First-principles data

* hcp titanium, Mn-vacancy complex, in the lowest-energy configuration along its migration path: RPBE solute local moment 3.2 Bohr magnetons, change in total magnetic moment due to the defect 2.9 Bohr magnetons
* fcc nickel, Ti-vacancy complex, in the lowest-energy configuration along its migration path: RPBE solute local moment -0.3 Bohr magnetons, change in total magnetic moment due to the defect -4.2 Bohr magnetons
* face-centered cubic cobalt metal, substitutional Hf dopant: DFT-PBEsol solute local moment -0.3 Bohr magnetons, change in total magnetic moment due to the defect -5.1 Bohr magnetons